Computed values

When a Si atom occupying an As lattice site (SiAs) in orthorhombic strontium tin arsenide (Sr₃SnAs₄) (space group Pnma, orthorhombic) (Wyckoff 8d, x = 0.13, y = 0.53, z = 0.96, optimal growth conditions for forming this defect) is calculated with r2SCAN+rVV10 with HSE06 band edges, the formation energy for EF in the middle of the band gap is 1.48 eV. When the (001) surface of tetragonal calcium nickel zinc silicide (CaNiZnSi₂) (space group I-4m2, tetragonal) (half a plane of Si termination above Ca) is calculated with r2SCAN, the work function Φ is 4.2 eV. When the (110) surface of orthorhombic Li₃TaO₄ (lithium orthotantalate) (space group Pmn2₁, orthorhombic) (Li termination above O and Li, from the bulk band edges) is calculated with r2SCAN, the CBM depth below vacuum is 0.7 eV. When a Si atom occupying a vanadium lattice site (Si_V) in orthorhombic V₂O₅ (vanadium pentoxide) (space group Pnma, orthorhombic) (on the 4c site with fractional coordinates (0.07, 0.25, 0.11)) is calculated with HSE06, the (-/0) charge transition level above the VBM is 2.08 eV and the (-/0) charge transition level below the CBM is 1.48 eV. When triclinic Fe₇Sb₁₀O₁₈Br₈ (space group P-1, triclinic) is calculated with HSE06, the computed Eg (1L) is 2.70 eV. We ran r2SCAN on the (110) surface of tetragonal Sr-Zn compound SrZn₁₁ (space group I4₁/amd, tetragonal) (SrZn termination above 2 Zn) and found that its work function Φ is 3.3 eV. We ran r2SCAN on the (101) surface of tetragonal silver zinc indium sulfide (AgZn₂InS₄) (space group I-42m, tetragonal) (half a plane of Ag termination above S, from the bulk band edges) and found that its CBM depth below vacuum is 4.5 eV. When a vacancy on the O sublattice (VO) in paraelectric barium aluminate (Wyckoff position 2c at (1/3, 2/3, 0.25), chemical potential limit giving the lowest defect formation energy) is calculated with r2SCAN with HSE06 band edges (remark: further charges may be stable; The perfect crystal gains by a distortion that a defect or a carrier set off in another calculation, so it is probably unstable at 0 K, and these numbers are for the undistorted form), the formation energy in the +2 charge state with the Fermi level at the valence band maximum is -5.11 eV, the formation energy in the +1 charge state with the Fermi level at the valence band maximum is -2.39 eV and the formation energy in the 0 charge state with the Fermi level at the valence band maximum is 0.86 eV. We ran r2SCAN on the (100) surface of orthorhombic La-Ni-Ga compound La₅NiGa₂ (space group Pbam, orthorhombic) (La termination above La and Ga) and found that its work function Φ is 2.5 eV. When Be on In's site next to Be on In's site in zinc-blende InP (space group F-43m) is calculated with r2SCAN, the lowest total energy found for defects 5.91 Å apart minus that of the nearest pair in the -2 charge state is -0.18 eV. We ran r2SCAN on the (001) surface of Ca2ScRh4As3 (space group P-4m2) (ending in half a plane of Rh over ScAs) and found that its work function Φ is 3.6 eV. When the (10-11) surface of hexagonal Ta-Ru compound TaRu₇ (space group P-6m2, hexagonal) (half a plane of Ru termination above 2 Ru and TaRu) is calculated with r2SCAN, the average surface energy is 3.09 J m⁻² and the half the trace of the mean surface stress tensor (tensile positive) is 3.2 N/m.